Calculated properties

We ran HSE06+D3 on a freestanding sheet of Sb₂SeTe₂ [#12] (1-layer-thick film) and found that its ionization energy is 5.3 eV.

We ran DFT-r2SCAN on the (100) surface of SrO₃ [#41] (d_slab = 11.7 Å) and found that its ionization energy is 4.3 eV.